{"compound": "AsCd2P3Sn2", "space_group": "No. 5", "method": "DFT (r2SCAN)", "hole mass (harmonic mean over directions) [m_e]": 0.119, "shear modulus (Hill average) [GPa]": 30.25, "Young's modulus (Hill average) [GPa]": 78.21, "Poisson's ratio (Hill average)": 0.293, "longitudinal speed of sound in a polycrystal [km/s]": 4.550, "transverse speed of sound in a polycrystal [km/s]": 2.462}
{"compound": "Hf3Zr5N8", "space_group": "P-1", "system": "C substituting for N (site 2 of 4), 1 in 16", "method": "HISS", "density of states within about 0.4 eV of the Fermi level [states/eV per atom]": 0.247}
{"compound": "potassium strontium tantalum oxide (K2SrTa2O7)", "space_group": "No. 139", "system": "P_O (site 1 of 3), 1-in-14 replacement", "method": "DFT (r2SCAN)", "lattice constant a [Å]": 3.980, "lattice constant c [Å]": 23.03, "mean distance from the doped site to its 2 nearest neighbours [Å]": 2.520, "change in volume per atom [%]": 5.391}
{"compound": "niobium disulphide (NbS2)", "space_group": "No. 160", "system": "nanosheet, 2 ML", "method": "HSE06+D3(BJ)", "work function [eV]": 5.44}
{"compound": "intermetallic WRu2Zn", "space_group": "No. 123", "method": "DFT-PBEsol", "bulk modulus [GPa]": 256}
{"compound": "intermetallic Pd2Zn3Al2(001) slab", "space_group": "No. 12", "system": "12.6 Å thick film", "method": "DFT (r2SCAN)", "surface energy [J/m²]": 1.69}
{"compound": "silver aluminum diselenide (AgAlSe2)", "space_group": "No. 84", "system": "Si_Al, 1-in-8 replacement", "method": "DFT (r2SCAN)", "substitution energy [eV]": 2.91}
{"compound": "intermetallic Ir3Cu", "space_group": "No. 12", "method": "HISS", "density of states within about 0.4 eV of the Fermi level [states/eV per atom]": 0.454}
{"compound": "intermetallic Mn4Co3Ni(110) slab", "space_group": "No. 123", "system": "10.0 Å thick film", "method": "r2SCAN+rVV10", "net moment [μB per atom]": 2.43}
{"compound": "strontium gold gallium germanide (Sr2AuGa4Ge3)", "space_group": "No. 115", "system": "Hg_Au, 1-in-4 replacement", "method": "hybrid DFT (HSE06)", "density of states within about 0.4 eV of the Fermi level [states/eV per atom]": 0.264}
{"compound": "Ca2LaTaN4", "space_group": "Pmn21", "system": "neutral La vacancy, 32-atom cell", "method": "DFT-PBEsol", "net spin moment of the cell [μB]": 3, "largest spin moment on one atom [μB]": 0.306}
{"compound": "potassium zirconium telluride (KZrTe2)", "system": "(11-20)-oriented film, approximately 8 Å thick, indexed in the ordered unit cell, with Na on the outermost K sites", "method": "DFT (r2SCAN)", "work function [eV]": 3.90}
{"compound": "F12In4MoNa2W", "space_group": "No. 139", "method": "DFT (LDA)", "density of states within about 0.4 eV of the Fermi level [states/eV per atom]": 0.145, "spin polarisation near the Fermi level [%]": -59.95, "largest spin moment on one atom [μB]": 2.269}
{"compound": "potassium orthostannate (K4SnO4)", "space_group": "No. 2", "system": "Na_K (site 4 of 4), 1-in-16 replacement", "method": "r2SCAN+rVV10", "substitution energy [eV]": 0.19}
{"compound": "intermetallic Au3AgCu2(110) slab", "space_group": "No. 123", "system": "8.0 Å thick film", "method": "DFT (r2SCAN)", "surface energy [J/m²]": 1.20}
{"compound": "PbZnTe2", "space_group": "P3m1", "system": "sheet, 1 layer", "method": "r2SCAN+D3(BJ)", "cleavage energy [J/m²]": 0.26}
{"compound": "intermetallic CoCu", "space_group": "No. 160", "system": "Ni_Co (site 1 of 4), x_Ni = 25%", "method": "DFT-PBEsol", "density of states within about 0.4 eV of the Fermi level [states/eV per atom]": 0.929, "spin polarisation near the Fermi level [%]": -59.97, "net spin moment of the cell [μB]": 5.272, "largest spin moment on one atom [μB]": 1.653}
{"compound": "ordered CdSe0.2Te0.8", "space_group": "No. 119", "system": "As_Te (site 2 of 2), 1-in-12 replacement", "method": "PET-MAD-S 1.6 (machine-learned potential)", "substitution energy [eV]": 1.23}
{"compound": "calcium iridium oxide (CaIr2O6)", "space_group": "No. 162", "method": "DFT-PBEsol", "remark": "doubtful", "bulk modulus [GPa]": 103}
{"compound": "hafnium titanium nitride (Hf2Ti3N4)", "space_group": "No. 164", "system": "Zr_Ti (3-fold site), 1-in-12 replacement", "method": "hybrid DFT (HSE06)", "substitution energy [eV]": 0.27}
{"compound": "TaW2Mo3", "space_group": "P4/mmm", "system": "Sn substituting for Ta, 1 in 4", "method": "r2SCAN-L", "density of states within about 0.4 eV of the Fermi level [states/eV per atom]": 0.551}
{"compound": "potassium scandium tantalum oxide (K3ScTa2O9)", "space_group": "No. 164", "method": "vdW-DF3-opt2", "density of states within about 0.4 eV of the Fermi level [states/eV per atom]": 0.572}
{"compound": "AlAu2Cu2In3Te8", "space_group": "No. 5", "method": "vdW-DF3-opt2", "remark": "doubtful: it includes the strain energy of another functional's geometry", "energy of formation [eV per atom]": -0.18}
{"compound": "Heusler AlCu2Ti", "system": "Ta_Ti, 1-in-8 replacement", "method": "DFT-PBEsol", "density of states within about 0.4 eV of the Fermi level [states/eV per atom]": 0.465}